Crystal, Symmetry, Case, Method, Remark, Result
ThHf2O6, C2/m, -, DFT (PBEsol), -, total (electronic + ionic) dielectric constant 17
BaSrHfSnO6, P42/mmc, under biaxial strain of -3% in the (001) plane, DFT (PBEsol), doubtful, hole effective mass (harmonic mean over directions) 1.129 m_e
TaNbC2, R-3m, pressurized to 3 GPa, PET-OMat-S (machine-learned potential), -, lowest q = 0 optical phonon frequency ν_opt (minus sign if imaginary) 97.97 1/cm
Sr2TiSnO6, I4/m, under biaxial strain of +1% in the (001) plane, PET-MAD-S 1.6 (machine-learned potential), -, E_strained − E_unstrained 2.321 meV/atom; mean biaxial stress (tension positive) 2.920 GPa
CuPt-ordered In2SbAs, -, -, DFT-LDA, -, volume 31 Å^3/atom
CoNiCu, Cm, "-3% uniaxial strain along [010], other dimensions held", DFT (PBEsol), -, average nearest-neighbour interatomic distance 2.383 Å; shortest Co–X distance (X in the first shell) 2.379 Å; longest Co–neighbour distance in the first coordination sphere 2.510 Å
In5NAs4, R3m, [0001]–[1-100] shear strain: +2.25%, GFN1-xTB (tight binding), "doubtful: the cells may differ in a second way, such as a distortion that only some of them made, so their differences needn't come from the stated change", E_strained − E_unstrained -1.079 meV/atom; τ_shear 0.184 GPa
Cs4HFBr2, Cmmm, -2.4% biaxial strain in the (010) plane, CHGNet 0.3.0+D3(BJ) (machine-learned potential), -, E_strained − E_unstrained 3.897 meV/atom; mean biaxial stress (tension positive) -0.748 GPa